Within r2SCAN meta-GGA, TiSc2Si [Pbcm] (remark: the magnetic order is undecided) is found to have a net magnetization of 0.03 μ_B/atom.

PtLa2O5 [C2/m] was studied in r2SCAN+rVV10, where its net magnetization equals 0.00 μ_B/atom.